Computed values

| formula | space group | functional | result |
|---|---|---|---|
| Hf2GaN | P63/mmc | DFT-r2SCAN | unscreened plasma frequency 4.4 eV; Fermi-surface rms of the electron group velocity 0.63 ×10⁶ m/s; sum of the spin-up and spin-down DOS at the Fermi energy 0.30 per eV per atom; EPC constant λ 0.39; electron-phonon coupling parameter for transport 0.41; energy below which phonons contribute 50% of the transport coupling constant λtr 16 meV |
| ZrMoN | P4/nmm | DFT-r2SCAN | unscreened plasma frequency 5.0 eV; Fermi-surface rms of the electron group velocity 0.55 ×10⁶ m/s; logarithmic average phonon frequency ω_log 28 meV; λ-weighted rms phonon frequency √⟨ω²⟩ 36 meV; λ⟨(ħω)²⟩ 610 meV²; phonon energy at which the cumulative electron-phonon coupling λ(ω) reaches half its total 26 meV |
| Dy4NiGa12 | Im-3m | DFT-r2SCAN | unscreened plasma frequency 3.4 eV; Fermi-surface rms of the electron group velocity 0.66 ×10⁶ m/s; logarithmic average phonon frequency ω_log 14 meV; λ-weighted rms phonon frequency √⟨ω²⟩ 16 meV; λ⟨(ħω)²⟩ 65 meV²; phonon energy at which the cumulative electron-phonon coupling λ(ω) reaches half its total 14 meV |
| nickel monoboride (NiB) | Cmcm | DFT-r2SCAN | unscreened plasma frequency 5.1 eV; Fermi-surface rms of the electron group velocity 0.55 ×10⁶ m/s; logarithmic average phonon frequency ω_log 32 meV; λ-weighted rms phonon frequency √⟨ω²⟩ 45 meV; λ⟨(ħω)²⟩ 460 meV²; phonon energy at which the cumulative electron-phonon coupling λ(ω) reaches half its total 29 meV |
| CaRhIn4 | Pmma | DFT-r2SCAN | unscreened plasma frequency 3.7 eV; Fermi-surface rms of the electron group velocity 0.78 ×10⁶ m/s; logarithmic average phonon frequency ω_log 11 meV; λ-weighted rms phonon frequency √⟨ω²⟩ 13 meV; λ⟨(ħω)²⟩ 36 meV²; phonon energy at which the cumulative electron-phonon coupling λ(ω) reaches half its total 11 meV |
| NaAlSi | P4/nmm | DFT-r2SCAN | ħω_p,a 2.0 eV; plasma energy along the c axis 0.33 eV |
| Sc3Ru2Pd | P4/mmm | DFT-r2SCAN | unscreened plasma frequency 4.8 eV; Fermi-surface rms of the electron group velocity 0.63 ×10⁶ m/s; sum of the spin-up and spin-down DOS at the Fermi energy 0.37 per eV per atom; EPC constant λ 0.16; electron-phonon coupling parameter for transport 0.15; energy below which phonons contribute 50% of the transport coupling constant λtr 19 meV |
| half-Heusler MgNiBi | F-43m | DFT-r2SCAN | unscreened plasma frequency 5.7 eV; Fermi-surface rms of the electron group velocity 0.72 ×10⁶ m/s; logarithmic average phonon frequency ω_log 14 meV; λ-weighted rms phonon frequency √⟨ω²⟩ 17 meV; λ⟨(ħω)²⟩ 86 meV²; phonon energy at which the cumulative electron-phonon coupling λ(ω) reaches half its total 17 meV |
| Y3Mg3Pt2Cu | P-62m | DFT-r2SCAN | unscreened plasma frequency 3.8 eV; Fermi-surface rms of the electron group velocity 0.41 ×10⁶ m/s; sum of the spin-up and spin-down DOS at the Fermi energy 0.72 per eV per atom; EPC constant λ 0.45; electron-phonon coupling parameter for transport 0.44; energy below which phonons contribute 50% of the transport coupling constant λtr 12 meV |
| Ta2CrB2 | P4/mbm | DFT-r2SCAN | unscreened plasma frequency 2.4 eV; Fermi-surface rms of the electron group velocity 0.29 ×10⁶ m/s; logarithmic average phonon frequency ω_log 28 meV; λ-weighted rms phonon frequency √⟨ω²⟩ 38 meV; λ⟨(ħω)²⟩ 280 meV²; phonon energy at which the cumulative electron-phonon coupling λ(ω) reaches half its total 26 meV |
| φ-AgIn2 | I4/mcm | DFT-r2SCAN | ħω_p,a 8.3 eV; plasma energy along the c axis 8.0 eV |
| Nb3Au2 | I4/mmm | PBEsol with spin–orbit coupling | ħω_p,a 4.6 eV; plasma energy along the c axis 3.4 eV |